We ran DFT-PBEsol on the band of the Si-O stretch of OH bonded to Hf and Si (one mode per cell) at the reacting site after the step O-H* + HfCp(NMe2)3 → O-Hf(NMe2)3* + CpH on hydroxylated (101) face of α-cristobalite SiO2 with 4.9 OH nm⁻² present as single silanols (1.6 nm² surface cell) (remark: not checked against measurements; the product may have lower forms; rough, from few k-points) and found that its infrared intensity per cell, sum of the two in-plane polarizations is 280 km/mol.